We ran HSE06 on LuSc15Ge16O56 (R-3m, rhombohedral) and found that its calculated electronic band gap is 5.64 eV.
We ran HSE06+D3 on Rb2GeS3 (C2/m, monoclinic) and found that its calculated electronic band gap is 3.42 eV.
When ordered Mg0.5Zn0.5Te (P-4m2, tetragonal) is calculated with G0W0 with spin-orbit coupling, the calculated electronic band gap is 2.84 eV.
We ran HSE06 on YGaN2 (Pmc21, orthorhombic) and found that its calculated electronic band gap is 2.33 eV.